{"formula": "HfO₂", "sg": "Pca2₁", "case": "indium dopant on a hafnium site, charge +1, spin 1, about C1 symmetry, nucleus: O with 2 Hf at 2.12 to 2.18 Å, 1 In at 2.33 Å and 1 O at 2.42 Å, with the most spin", "xc": "HSE06 hybrid DFT", "remark": "a lower, rearranged state exists; the electron may be partly the host's own", "spin-up minus spin-down p occupation in the atom's PAW sphere [electrons]": 0.597}
{"formula": "hydroxylated α-cristobalite SiO₂(101) (single silanols, 4.9 OH/nm²)", "case": "reaction O-SiI3* + H2O → O-SiI2(OH)* + HI (co-reactant's ligand exchange; following O-H* + SiI4 → O-SiI3* + HI; the grafted Si is bonded to one O of the surface), 1.63 nm² cell", "xc": "transition-state theory on HSE06-D3(BJ)//r²SCAN+rVV10 with a ωB97M-V cluster correction", "remark": "r2SCAN+rVV10 missed its lab check on barriers", "log10 k for the surface reaction of the adsorbed reactant (k in s⁻¹, 300 °C)": 4.0, "log10 k for the surface reaction of the adsorbed reactant (k in s⁻¹, 400 °C)": 5.1}